First-principles data

solid Fe(tmeda)(hfac)2, molecular crystal, sp. gr. C2/c, Z(primitive) = 2 | r2SCAN-D4//rev-vdW-DF2 (remark: the same calculation in rev-vdW-DF2 missed its lab check on differences between like compounds) | solid-to-gas enthalpy change at 298 K: 115.3 kJ/mol
sublimation 1/2 Ag2(thd)2(PEt3)2(s) → AgC17H34O2P(g), molecular crystal, sp. gr. P-1, Z(primitive) = 2 | r2SCAN+rVV10//rev-vdW-DF2 (remark: the same calculation in rev-vdW-DF2 missed its lab check on differences between like compounds) | solid-to-gas enthalpy change at 298 K: 152.6 kJ/mol